DFT results

| compound | symmetry | system | method | remark | result |
|---|---|---|---|---|---|
| Er2CO | C2/c | (24-1) surface | DFT (r2SCAN) | on (24−1), next to Er | r²SCAN barrier height ΔE‡ for dissociating adsorbed H2 0.20 eV; DFT-r2SCAN reaction barrier for H2 dissociation starting from the free molecule and clean surface 0.027 eV; ETS(H2 dissociation, r²SCAN) 0.03 eV |
| LaCoAl4 | Pmma | neutral Co vacancy, Co-rich | DFT (r2SCAN) | - | formation energy E_f 2.10 eV |
| La5RuTe4 | C2/m, #12 | (101) facet | DFT (r2SCAN) | - | work function 2.78 eV |
| Rb5DyO4 | Pmmn, #59 | - | DFT (r2SCAN) | - | Wulff shape elongation 1; flatness of the equilibrium crystal shape 1.47; Wulff area fraction of the main facet family 43 %; average surface energy γ_avg of the Wulff particle 0.31 J/m^2; formation energy of a 5 nm nanoparticle -1.757 eV/atom; ECS sphericity 0.883 |
| Hf8C3N2 | C2/m, #12 | (221) facet | DFT (r2SCAN) | on (221), next to Hf | r²SCAN barrier height ΔE‡ for dissociating adsorbed H2 0.11 eV; adsorption energy ΔE_ads of H2 dissociated into neighboring fragments, calculated with r2SCAN -1.82 eV; ETS(H2 dissociation, r²SCAN) -0.12 eV |
| pyrite-type MgSe2 | Pa-3, #205 | - | DFT (r2SCAN) | - | formation enthalpy -0.99 eV/atom |
| TiTaN3 | P2_1/c, #14 | - | hybrid DFT (HSE06) | - | mean atomic volume 9.5 A^3/atom |
| AlSiTe | R-3m | - | a search for surface states (r2SCAN) | - | calculated extent of unoccupied surface states into the band gap 0.00 eV; calculated extent of occupied surface states into the band gap 0.00 eV; calculated total extent of surface states into the band gap 0.00 eV |
| Bi3SbTe6 | R-3m, #166 | point defect S_i | the study of a defect (r2SCAN+rVV10, against HSE06's band edges) | - | defect formation energy E_f (EF at midgap, most favorable chemical potentials) 1.56 eV; interstitial formation energy at mid-gap (elemental reference) 1.22 eV |
| Th5Tc3 | P6_3/mcm, #193 | - | DFT-PBEsol | - | crystallographic density Dx 12.46 g/cm^3; E_hull (compound itself excluded from the hull) 13 meV per atom; DOS at the Fermi level 0.91 per eV per atom |
| TaRuPd2 | P4/mmm, #123 | - | DFT (r2SCAN) | - | K0 254 GPa |
| BaGdO3 | R-3c, #167 | - | hybrid DFT (HSE06) | - | crystallographic density Dx 6.76 g/cm^3; E_hull (compound itself excluded from the hull) 250 meV per atom |